Task: estimate the HSE06 result for Cd$_{2}$InTaN$_{4}$ [I$\bar{4}$].
Answer: volume 15.3 Å3/atom

Q: What does r2SCAN give for CoNi$_{2}$Ga$_{2}$Ge [Amm2] (elements: Co and Ni)?
A: The lowest E$_{f}$(Co_Ni + Ni_Co) is 0.05 eV.

Task: estimate the HSE06 result for ScSbO$_{4}$ [I$\bar{4}$m2].
Answer: calculated direct gap E$_{g}$^dir 4.94 eV

Task: estimate the r2SCAN result for LaNiO2 [P4/mmm].
Answer: spectral width of the hyperbolic region 0.00 eV, metric chroma (C*) 9, L* 56, CIELAB a* 1, colour coordinate b* -9 and integrated solar absorptance A$_{sol}$ of an optically flat surface 74 %

Q: What does Boltzmann equation in r2SCAN give for Rb$_{2}$TlCdGaSe$_{4}$ [P2$_{1}$2$_{1}$2$_{1}$] (temperature: 300)?
A: The direction-averaged lattice contribution to the thermal conductivity at 300 K from Boltzmann transport theory at the r2SCAN level is 0.23 W m-1 K-1, the lattice thermal conductivity along the least conductive direction at 300 K (BTE, r2SCAN) is 0.19 W m-1 K-1, the ratio of largest to smallest principal lattice thermal conductivity at 300 K from the phonon Boltzmann equation at the r²SCAN level is 1.69, the mean phonon Γ/ω at 300 K (r2SCAN BTE) is 7.17 % and the wave-like tunneling fraction of the lattice thermal conductivity at 300 K from the Boltzmann transport equation with r2SCAN is 58.29 %.

Task: estimate the r2SCAN result for the (101) surface of TaNiB2 [Pnma] (no spin).
Answer: work function φ 4.54 eV

Task: estimate the r2SCAN result for CsPt$_{9}$AgGeSb$_{2}$ [Amm2].
Answer: intrinsic (phonon-limited) resistivity along the easy transport direction at 300 K 22.09 μΩ-cm, ratio of the largest to the smallest principal resistivity 27.01, phonon contribution to the resistivity at 77 K (Ziman formula, r2SCAN meta-GGA) 7.23 μΩ-cm, temperature coefficient of the phonon-limited resistivity at 300 K in r2SCAN 0.344 % per K, Drude momentum relaxation time at T = 300 K calculated with r²SCAN 13.1 fs and Drude plasma frequency calculated with r2SCAN 3.31 eV

Q: What does r2SCAN give for InCr$_{2}$Te$_{4}$ [Fd$\bar{3}$m]?
A: The shear modulus μ is 17 GPa and the Young's modulus is 46 GPa.